Compound; Space group; Method; ΔE_f [eV/atom]
LaCoSbO; No. 129; DFT-r2SCAN; -1.79